two-HF pathway for W–O cleavage in the WO2(OH)-OWO2OH model of WO3 in aqueous solution, 3 further explicit waters, etchant at 1 mol/L, its parts already together, a path on which the metal first binds the new group by ωB97M-V/SMD//B3LYP-D4 (remark: this method missed its lab check; the change with temperature is unreliable; the metal has fewer neighbors than in many solids, so may react far more easily than its film; the metal may hold too few waters; ωB97M-V's barriers on metals are below measured ones; forms with a further bridge, which can be much lower, were left out) => Δ‡G at 80 °C (greatest increase from the reactants or any preceding local minimum) 56.6 kJ/mol, decadic logarithm of the Eyring–Polanyi rate per bond in s⁻¹ at 80 °C with the pre-formed etchant complex at 1 mol dm⁻³ 4.5
the aqueous cleavage of the Si-O bond of Si(OH)3-OB(OH)2 (a cluster model of borosilicate glass) by HO2⁻ (keeping its O-O bond), 3 further explicit waters, etchant at 1 mol/L, associative path by ωB97M-V/SMD//B3LYP-D4 (remark: this method missed its lab check; the change with temperature is unreliable) => Δ‡G at 80 °C (greatest increase from the reactants or any preceding local minimum) 51.5 kJ/mol, log10(k_Eyring/s⁻¹) per bond at 80 °C with 1 mol/L etchant 5.2
OH⁻-mediated Zn–Te bond scission in the ZnTe model cluster Zn(OH)(H2O)2-TeH in water, 3 further explicit waters, etchant at 1 mol/L, hydrolysis by ωB97M-V/SMD//B3LYP-D4 (remark: this method missed its lab check; the change with temperature is unreliable; the metal has fewer neighbors than in many solids, so may react far more easily than its film; the metal may hold too few waters; ωB97M-V's barriers on metals are below measured ones) => Δ‡G at 80 °C (greatest increase from the reactants or any preceding local minimum) 37.1 kJ/mol, log10(k_Eyring/s⁻¹) per bond at 80 °C with 1 mol/L etchant 7.4
aqueous CH3C(O)OOH oxidation of Si-C in Si(OSiH3)2(OH)-CH3, a cluster model for low-k organosilicate glass, 3 further explicit waters, etchant at 1 mol/L, multistep oxidation by ωB97M-V/SMD//B3LYP-D4 (remark: this method missed its lab check; the change with temperature is unreliable; probably too high, as this functional overestimates saddles with a long O-O bond) => Δ‡G at 80 °C (greatest increase from the reactants or any preceding local minimum) 171.2 kJ/mol, log10(k_Eyring/s⁻¹) per bond at 80 °C with 1 mol/L etchant -12.5
the aqueous cleavage of the Si-N bond of SiF2-NH in the ring SiF2NH(SiH2NH)3 (a cluster model of silicon nitride) by HF with H3O⁺, 3 further explicit waters, etchant at 1 mol/L, its parts already together, associative path by ωB97M-V/SMD//B3LYP-D4 (remark: this method missed its lab check; the change with temperature is unreliable; another path, with a much lower barrier, may be taken instead; ωB97M-V's Si-N barriers are far below those from measured etch rates) => Δ‡G at 80 °C (greatest increase from the reactants or any preceding local minimum) 44.4 kJ/mol, decadic logarithm of the Eyring–Polanyi rate per bond in s⁻¹ at 80 °C with the pre-formed etchant complex at 1 mol dm⁻³ 6.3
cleavage of the Si–C bond in SiF3-CH2CH2SiH3 (model cluster for SiC or SiCO) by aqueous HF2⁻, 3 further explicit waters, etchant at 1 mol/L, associative path by ωB97M-V/SMD//B3LYP-D4 (remark: this method missed its lab check; the change with temperature is unreliable; B3LYP-D4 and ωB97M-V disagree, so the saddle may be misplaced) => Δ‡G at 80 °C (greatest increase from the reactants or any preceding local minimum) 116.4 kJ/mol, log10(k_Eyring/s⁻¹) per bond at 80 °C with 1 mol/L etchant -4.4
etch reaction of SiH2F-SiH3 with NH4⁺/F⁻ (silicon cluster model, Si-Si bond breaking, aqueous), 3 further explicit waters, etchant at 1 mol/L, its parts already together, associative path by ωB97M-V/SMD//B3LYP-D4 (remark: this method missed its lab check; the change with temperature is unreliable) => Δ‡G at 80 °C (greatest increase from the reactants or any preceding local minimum) 70.0 kJ/mol, decadic logarithm of the Eyring–Polanyi rate per bond in s⁻¹ at 80 °C with the pre-formed etchant complex at 1 mol dm⁻³ 2.5
aqueous-phase scission of the germanium–oxygen bond in Ge(OH)3-OGe(OH)3 (a molecular model for GeO2) by the F⁻ ion, no further explicit waters, etchant at 1 mol/L, associative path by ωB97M-V/SMD//B3LYP-D4 (remark: this method missed its lab check; the change with temperature is unreliable; the vibrations don't confirm a saddle; with so few waters the barrier may be far off) => Δ‡G at 80 °C (greatest increase from the reactants or any preceding local minimum) 62.9 kJ/mol, log10(k_Eyring/s⁻¹) per bond at 80 °C with 1 mol/L etchant 3.6
the aqueous cleavage of the Si-Br bond of Si(SiH3)3-Br (a cluster model of silicon after a halogen's etch) by water, no further explicit waters, etchant at 1 mol/L, direct path with no adduct by ωB97M-V/SMD//B3LYP-D4 (remark: this method missed its lab check; the change with temperature is unreliable; rough, as its top isn't a saddle) => Δ‡G at 80 °C (greatest increase from the reactants or any preceding local minimum) 108.0 kJ/mol, log10 of the Eyring rate constant per bond (s⁻¹) in pure water at 80 °C -3.1, Δ‡G at 160 °C (greatest increase from the reactants or any preceding local minimum) 114.6 kJ/mol, log10 of the Eyring rate constant per bond (s⁻¹) in pure water at 160 °C -0.9
HF-induced splitting of the Si–N bond in a water-solvated silicon nitride cluster (SiF3-N(SiH3)2), 4 further explicit waters, etchant at 1 mol/L, associative path by ωB97M-V/SMD//B3LYP-D4 (remark: this method missed its lab check; the change with temperature is unreliable; rough, as its top isn't a saddle; ωB97M-V's Si-N barriers are far below those from measured etch rates) => Δ‡G at 80 °C (greatest increase from the reactants or any preceding local minimum) 43.8 kJ/mol, log10(k_Eyring/s⁻¹) per bond at 80 °C with 1 mol/L etchant 6.4
hydrolysis by water of the Si-Si bond of SiH3-SiH3 in aqueous solution (cluster model of silicon), 4 further explicit waters, in pure water, associative path by ωB97M-V/SMD//B3LYP-D4 (remark: this method missed its lab check; the change with temperature is unreliable) => Δ‡G at 80 °C (greatest increase from the reactants or any preceding local minimum) 135.9 kJ/mol, log10 of the Eyring rate constant per bond (s⁻¹) in pure water at 80 °C -7.2, Δ‡G at 160 °C (greatest increase from the reactants or any preceding local minimum) 148.9 kJ/mol, log10 of the Eyring rate constant per bond (s⁻¹) in pure water at 160 °C -5.0
the aqueous cleavage of the Si-O bond of Si(OH)2-O in the ring Si(OH)2O(SiH2O) (a cluster model of strained SiO2) by OH⁻ with N(CH3)4⁺, 3 further explicit waters, etchant at 1 mol/L, its parts already together, associative path by ωB97M-V/SMD//B3LYP-D4 (remark: this method missed its lab check; the change with temperature is unreliable) => Δ‡G at 80 °C (greatest increase from the reactants or any preceding local minimum) 38.1 kJ/mol, decadic logarithm of the Eyring–Polanyi rate per bond in s⁻¹ at 80 °C with the pre-formed etchant complex at 1 mol dm⁻³ 7.2
cleavage by two HF of the Si–O bond of Si(NH2)(OH)2–OSiH3, a silicon oxynitride cluster, in aqueous medium, 3 further explicit waters, etchant at 1 mol/L, its parts already together, associative path by ωB97M-V/SMD//B3LYP-D4 (remark: this method missed its lab check; the change with temperature is unreliable; probably overstates the barrier, as another protonated group would leave first) => Δ‡G at 80 °C (greatest increase from the reactants or any preceding local minimum) 40.9 kJ/mol, decadic logarithm of the Eyring–Polanyi rate per bond in s⁻¹ at 80 °C with the pre-formed etchant complex at 1 mol dm⁻³ 6.8
aqueous-phase germanium–silicon bond oxidation of Ge(OSiH3)2(SiH3)-SiH3 (a model cluster for SiGe covered by its native oxide) with H2O2 as the oxidant, 3 further explicit waters, etchant at 1 mol/L, multistep oxidation by ωB97M-V/SMD//B3LYP-D4 (remark: this method missed its lab check; the change with temperature is unreliable; ωB97M-V's barriers for Ge and SiGe are far above those from measured etch rates) => Δ‡G at 80 °C (greatest increase from the reactants or any preceding local minimum) 95.8 kJ/mol, log10(k_Eyring/s⁻¹) per bond at 80 °C with 1 mol/L etchant -1.3
aqueous cleavage of the Si-O bond of Si(OSiH3)2(O⁻)-OSiH3 (a cluster model of SiO2 in an alkali) by HF2⁻, 3 further explicit waters, etchant at 1 mol/L, associative path by ωB97M-V/SMD//B3LYP-D4 (remark: this method missed its lab check; the change with temperature is unreliable; continuum solvation is poor at so high a charge) => Δ‡G at 80 °C (greatest increase from the reactants or any preceding local minimum) 54.9 kJ/mol, log10(k_Eyring/s⁻¹) per bond at 80 °C with 1 mol/L etchant 4.8
the aqueous cleavage of the Ta-O bond of TaO(OH)2-OTaO(OH)2 (a cluster model of Ta2O5) by acid hydrolysis with H3O⁺, 2 further explicit waters, etchant at 1 mol/L, hydrolysis by ωB97M-V/SMD//B3LYP-D4 (remark: this method missed its lab check; the change with temperature is unreliable; rough, as its top isn't a saddle; the metal has fewer neighbors than in many solids, so may react far more easily than its film; the metal may hold too few waters; ωB97M-V's barriers on metals are below measured ones; forms with a further bridge, which can be much lower, were left out) => Δ‡G at 80 °C (greatest increase from the reactants or any preceding local minimum) 56.0 kJ/mol, log10(k_Eyring/s⁻¹) per bond at 80 °C with 1 mol/L etchant 4.6, Δ‡G at 160 °C (greatest increase from the reactants or any preceding local minimum) 56.4 kJ/mol, log10(k_Eyring/s⁻¹) per bond at 160 °C with 1 mol/L etchant 6.2